First-principles data

- PdPtNi6 (space group P4/mmm, no. 123): LAK density of states within about 0.2 eV of the Fermi level 1.104 states/eV per atom, spin polarisation near the Fermi level -74.23 %, largest spin moment on one atom 0.945 μB
- AgGaZr2O6 (space group P4/mmm, no. 123): DFT-PBE density of states within about 0.2 eV of the Fermi level 0.470 states/eV per atom
- Ge6O (space group P-31m, no. 162): r2SCAN+rVV10 density of states within about 0.2 eV of the Fermi level 0.477 states/eV per atom
- Hf2Zr2C3N (space group R-3m), -3.6% biaxial strain in the (0001) plane, other dimensions held: LAK density of states within about 0.2 eV of the Fermi level 0.144 states/eV per atom
- B2 YRh (space group Pm-3m): optB86b-vdW (remark: doubtful) density of states within about 0.2 eV of the Fermi level 0.364 states/eV per atom, mean Fermi velocity 3.615 10⁵ m/s
- Sn2GePb (space group P3m1, no. 156): MS2 density of states within about 0.2 eV of the Fermi level 0.213 states/eV per atom, mean Fermi velocity 4.109 10⁵ m/s
- L12 LaPb3: RPBE density of states within about 0.2 eV of the Fermi level 0.708 states/eV per atom
- YMnBi2 (space group I4/mmm), +4.5% biaxial strain in the (100) plane, other dimensions held: DFT-PBE density of states within about 0.2 eV of the Fermi level 0.520 states/eV per atom, spin polarisation near the Fermi level -48.48 %, largest spin moment on one atom 3.991 μB, energy relative to the unstrained cell 34.80 meV/atom, mean in-plane stress, positive in tension 4.520 GPa
- VSnAs2Cl2 (space group P2/m, no. 10), at 0.5 GPa: DFT (LDA) density of states within about 0.2 eV of the Fermi level 0.570 states/eV per atom, spin polarisation near the Fermi level 29.91 %, largest spin moment on one atom 0.511 μB
- Cr2NbMoN4 (space group P3m1, no. 156), +0.5% biaxial strain in the (0001) plane: DFT-PBEsol density of states within about 0.2 eV of the Fermi level 0.499 states/eV per atom, energy relative to the unstrained cell 0.964 meV/atom, mean in-plane stress, positive in tension 3.545 GPa
- Sr2TiNbO6 (space group I4/m): BLYP density of states within about 0.2 eV of the Fermi level 0.246 states/eV per atom
- YNiC2 (space group Amm2, no. 38), on the lattice of LaNiC2: DFT-PBEsol density of states within about 0.2 eV of the Fermi level 0.328 states/eV per atom, mean Fermi velocity 3.755 10⁵ m/s, Drude plasma energy (mean over directions) 3.176 eV, resistivity times mean free path, ρλ (mean over directions) 19.92 10⁻¹⁶ Ω m²